Calculated properties

crystal; space group; theory; bulk modulus K [GPa]
SrIn2; P63/mmc; r2SCAN; 39
Fe₃NiY₆; Cm, #8; r2SCAN; 54